Simulation summary

Crystal  Space group  Method  Result
Hf2N2S  P63/mmc  DFT (PBE)  elastic constant C13 99.04 GPa; elastic constant C33 266.7 GPa; elastic constant C44 75.45 GPa; Poisson's ratio (Hill average) 0.312; longitudinal speed of sound in a polycrystal 5.263 km/s; transverse speed of sound in a polycrystal 2.752 km/s
Mg2SnSiN4  I-4  DFT (PBEsol)  elastic constant C13 131.2 GPa; elastic constant C33 185.5 GPa; elastic constant C44 124.3 GPa; Poisson's ratio (Hill average) 0.284; longitudinal speed of sound in a polycrystal 7.712 km/s; transverse speed of sound in a polycrystal 4.234 km/s
intermetallic HfZrZn  No. 107  DFT (PBEsol)  elastic constant C13 100.3 GPa; elastic constant C33 132.7 GPa; elastic constant C44 85.63 GPa; Poisson's ratio (Hill average) 0.318; longitudinal speed of sound in a polycrystal 4.273 km/s; transverse speed of sound in a polycrystal 2.207 km/s
Sb$_2$STe$_2$  No. 160  PBE+D3(BJ)  elastic constant C13 27.78 GPa; elastic constant C33 50.09 GPa; elastic constant C44 35.87 GPa; Poisson's ratio (Hill average) 0.247
molybdenum chromium carbide MoCrC$_2$  No. 164  DFT (PBEsol)  elastic constant C13 224.4 GPa; elastic constant C33 805.4 GPa; elastic constant C44 313.1 GPa; Poisson's ratio (Hill average) 0.224; longitudinal speed of sound in a polycrystal 9.409 km/s; transverse speed of sound in a polycrystal 5.614 km/s
ZnSiN2  P3m1  DFT (PBEsol)  elastic constant C13 90.87 GPa; elastic constant C33 401.6 GPa; elastic constant C44 73.02 GPa; Poisson's ratio (Hill average) 0.281; longitudinal speed of sound in a polycrystal 8.006 km/s; transverse speed of sound in a polycrystal 4.421 km/s
Na$_4$MgTe$_2$Cl$_2$  No. 139  r2SCAN meta-GGA  elastic constant C13 17.45 GPa; elastic constant C33 37.40 GPa; elastic constant C44 13.64 GPa; Poisson's ratio (Hill average) 0.269; longitudinal speed of sound in a polycrystal 3.936 km/s; transverse speed of sound in a polycrystal 2.211 km/s
ordered In$_{0.6}$Al$_{0.4}$P  No. 119  DFT (PBEsol)  elastic constant C13 58.95 GPa; elastic constant C33 105.2 GPa; elastic constant C44 47.98 GPa; Poisson's ratio (Hill average) 0.290; Vickers hardness (empirical estimate) 5.537 GPa; longitudinal speed of sound in a polycrystal 5.600 km/s
SnSi$_6$C$_7$  No. 160  GFN1-xTB (tight binding)  elastic constant C13 83.74 GPa; elastic constant C33 426.4 GPa; elastic constant C44 99.83 GPa
HfZrNi2Sn2  R3m  DFT-LDA  elastic constant C13 95.00 GPa; elastic constant C33 252.1 GPa; elastic constant C44 91.27 GPa
hafnium tungsten nitride HfWN$_2$  No. 187  DFT (PBEsol)  elastic constant C13 163.0 GPa; elastic constant C33 646.5 GPa; elastic constant C44 200.1 GPa; Poisson's ratio (Hill average) 0.232; longitudinal speed of sound in a polycrystal 6.316 km/s; transverse speed of sound in a polycrystal 3.733 km/s
magnesium scandium gallium oxide MgScGaO$_4$  No. 160  DFT (PBEsol)  elastic constant C13 117.2 GPa; elastic constant C33 239.8 GPa; elastic constant C44 73.62 GPa; Poisson's ratio (Hill average) 0.320; longitudinal speed of sound in a polycrystal 7.777 km/s; transverse speed of sound in a polycrystal 4.002 km/s